Calculated properties

Formula  Space group  Case  Theory  Remark  Change in unrelaxed cleavage energy per Al atom with respect to the pristine crystal [eV]  Critical cleavage stress σc for rigid separation [GPa]  Change in peak cohesive stress (σ_max − σ_max,pure)/σ_max,pure [%]
Cu  Fm-3m, No. 225  decohesion at a (111) layer of aluminum atoms substituting for copper, Γ_Al = 6.03 nm⁻² (1 per 3 primitive 2D cells), cell charge q = 0, cleaved between atomic planes spaced by 2.06 Å  DFT-r2SCAN  not checked against measurements  -0.25  21.4  -3.3